Calculated properties

## splitting of surface-bound C2H2 into 2 surface-bound CH fragments on silicon-terminated NbSi2(10-12)
optB88-vdW//rev-vdW-DF2 results
remark: not checked against measurements
ΔEr (each adsorbed species calculated separately): -0.40 eV

## freestanding (001)-oriented tetragonal Hf0.5Zr0.5O2 (P42/nmc) thin film with a thickness of 6 cation layers, cations ordered in alternating Hf and Zr planes, 2 HF added to each face of the 26 Å² surface cell, Miller indices for a 3.6 × 3.6 × 5.2 Å cell
r2SCAN+rVV10 results
remark: not checked against measurements; it may have no barrier to the lower form; only metastable
surface energy (mean of both faces, relative to the crystal and free HF at 0 K): -0.56 J/m^2
energy with respect to the bulk monoclinic (P21/c) phase and isolated HF at 0 K: -54.5 meV per cation
reaction energy per HF taken up by the bare film (negative if exothermic): -1.809 eV
ΔE above the lowest-energy configuration found for the same film: 120 meV per cation

## CH3CH* dissociation to CH2CH* + H* on the CoSi2(110) surface exposing both Co and Si
rev-vdW-DF2 results
remark: this method missed its lab check
barrier height from the adsorbed reactant to the transition state: 0.51 eV

## isolated neutral Ca–As atom pair, lowest potential curve found, separated-atom asymptote set to zero
scalar-relativistic r2SCAN results
remark: not checked against measurements
interaction energy at a separation of 1.1 Å: 74.11 eV
interaction energy at a separation of 1.2 Å: 48.38 eV
interaction energy at a separation of 1.3 Å: 31.76 eV
interaction energy at a separation of 1.4 Å: 21.05 eV
interaction energy at a separation of 1.5 Å: 14.05 eV
interaction energy at a separation of 1.6 Å: 9.211 eV